[r2SCAN+U] Li5Mn4O10 (C2): formation energy = -2.09 eV per atom
[r2SCAN+rVV10] orthorhombic Cs₃RbTe₄ (cesium rubidium telluride) (Pmc2₁): formation energy = -1.08 eV per atom
[DFT-PBE] tetragonal Mn₃Pt₂ intermetallic (I4/mmm): formation energy = -0.28 eV per atom
[HSEsol] rhombohedral Cs₄RbBr₅ (cesium rubidium bromide) (R3̄m): formation energy = -1.92 eV per atom
[DFT-r2SCAN] rhombohedral NaZrS₂ (sodium zirconium sulfide) (R3̄m): formation energy = -1.74 eV per atom
[r2SCAN+U] orthorhombic RbNiFeF₆ (rubidium nickel iron fluoride) (Pmmm): formation energy = -2.61 eV per atom
[r2SCAN+U] monoclinic NaMgCrF₆ (sodium magnesium chromium fluoride) (C2): formation energy = -3.29 eV per atom
[DFT-r2SCAN] cubic CoSbS (P2₁3): formation energy = -0.35 eV per atom
[r2SCAN+U] cubic Cs₂FeCl₆ (cesium iron chloride) (Fm3̄m): formation energy = -1.50 eV per atom
[r2SCAN+D4] orthorhombic IF₃ (Pnma): formation energy = -1.42 eV per atom
[DFT-PBE] rhombohedral Sc₄Ir₅In intermetallic (R3̄m): formation energy = -0.86 eV per atom
[r2SCAN+U] tetragonal KCoMnF₆ (potassium cobalt manganese fluoride) (I4̄m2): formation energy = -2.72 eV per atom